{"formula": "NbGa", "sg": "Cmcm", "case": "-1% biaxial strain in the (010) plane", "xc": "DFT-r2SCAN", "avg. Fermi velocity vF [10⁵ m/s]": 4.631, "total energy per atom referenced to zero strain [meV/atom]": 3.514, "average in-plane stress (tensile positive) [GPa]": -3.412}
{"formula": "rhombohedral Sr₂SeTe", "sg": "R-3m", "xc": "DFT-r2SCAN", "elastic constant C33 [GPa]": 65.22, "elastic constant C44 [GPa]": 32.69, "Voigt-Reuss-Hill Poisson ratio ν_VRH": 0.232, "isotropic aggregate VP [km s⁻¹]": 3.988, "polycrystalline shear wave velocity [km s⁻¹]": 2.357, "Debye characteristic temperature from elastic data [K]": 239.4}
{"formula": "BaLuPd2P2", "sg": "P-3m1", "xc": "DFT-HSE06", "electronic density of states near the Fermi level (within about 0.2 eV) [states/eV per atom]": 0.179}
{"formula": "trigonal Ni₂In₃ intermetallic", "sg": "P-3m1", "case": "uniaxially strained by +1.6% along [11-20]", "xc": "DFT-HSE06", "computed band-gap energy [eV]": 0.00}
{"formula": "scheelite lutetium orthoniobate", "sg": "I4₁/a", "xc": "DFT-r2SCAN", "remark": "doubtful", "electron band mass [m_0]": 2.30}
{"formula": "orthorhombic B₅N₄As", "sg": "Imm2", "xc": "N12", "remark": "doubtful: it relaxed to a cell whose proportions differ from the given one's by over 8%", "volume [Å^3/atom]": 6.9}
{"formula": "monoclinic K₂AcAlSe₄ (potassium actinium aluminum selenide)", "sg": "P2/m", "xc": "DFT-r2SCAN", "remark": "without LO-TO splitting", "maximum zone-center phonon frequency (no LO-TO splitting) [cm⁻¹]": 246}
{"formula": "tetragonal MgMo₂Rh₃ intermetallic", "sg": "P4/mmm", "xc": "DFT-PBEsol", "volume [Å^3/atom]": 14.4}